First-principles data

K2Zn2ScInCl12 (C2)
functional: HSE03
remark: doubtful: it includes the strain energy of another functional's geometry
E_mix (ref. KZnInCl₆ and KZnScCl₆, both P312): -0.031 meV/atom